Calculated properties

Mg$_{2}$CdZn$_{2}$Te$_{5}$ (space group I-4m2), electrons by HSE06 + SOC => thermopower S with 1e+18 carriers/cm³ at 300 K -251 uV/K, thermopower S with 1e+19 carriers/cm³ at 300 K -92 uV/K, thermopower S with 1e+20 carriers/cm³ at 300 K -23 uV/K